Computed values

A (100)-cut slab of BaMnCoP2 (about 8 Å thick) was studied in PBEsol, where its a equals 3.778 Å, its unit-cell edge length b equals 12.15 Å, its avg. NN distance rNN equals 2.373 Å and its geometric thickness (center to center of the outermost atoms) equals 6.193 Å.
The (111) surface of Cu3Au-type Pt3In (11.5 Å film) was studied in PBEsol+SOC, where its work function Φ equals 5.03 eV.
CoPt (P4/nmm) was studied in HSE06 (remark: doubtful: the run may have ended in a false, metastable or unconverged electronic or spin state), where its total magnetic moment per atom equals 1.27 μB/atom. In experiments on CoPt (L1_0, P4/mmm), the saturation moment per atom is 0.95 μB (sample only partially ordered, neutron diffraction).
A free-standing 2D crystal of Mo5Se8Te2 (Cm, monoclinic) (1 layer) was studied in rVV10, where its ionization potential (IP) equals 5.31 eV.
Within HSE06, the (010) surface of RbSbF3Br (P-1, triclinic) (6.8 Å film) is found to have a calculated direct gap Eg,dir of 5.128 eV.
A sheet of FeRhSe2 (P-4m2) (1 layer) was studied in r2SCAN+D3(BJ), where its work function Φ equals 4.14 eV.
TiAg3Zn12 (P4/mmm) was studied in WC, where its density of states within about 0.4 eV of the Fermi energy equals 0.335 states/eV per atom.
Within HSE06, the (010) surface of AgGaSTe (Cc) (12.7 Å film) is found to have an E_surf of 0.27 J/m².
Within r2SCAN, PtAu2Zn (P4/mmm, tetragonal) is found to have a density of states within about 0.4 eV of the Fermi energy of 0.177 states/eV per atom.
Within PBEsol, the (100) surface of RhSn4 (P4/nbm, tetragonal) (12.6 Å film) is found to have a work function Φ of 4.23 eV.
Within PET-OMAD-S (machine-learned potential), the (001) surface of Rh2Zn (I4/mmm, tetragonal) (21.9 Å film) is found to have an E_surf of 2.77 J/m².
Within LDA, the (11-20) surface of NiAuSnSb (P3m1, trigonal) (8.2 Å film) is found to have a work function Φ of 4.76 eV.
The (11-20) surface of GaAl3P3As (P3m1) (9.7 Å film) was studied in HSE06, where its electron affinity (EA) equals 3.69 eV.
Within optB88-vdW, the Ta(Hf) defect in Mg2Hf2Pt3 (R-3m, rhombohedral) (1 in 8) (remark: doubtful: it includes the strain energy of another functional's geometry) is found to have a substitution energy E_sub of 1.70 eV.
Within r2SCAN, the Ga(Si) defect in PtPdSi (P4/nmm, tetragonal) (1 in 8) is found to have a density of states within about 0.4 eV of the Fermi energy of 0.143 states/eV per atom.
Within HSE06, the (110) surface of Ru4FeGa5 (P4/mmm, tetragonal) (8.4 Å film) is found to have a calculated E_gap of 0.00 eV.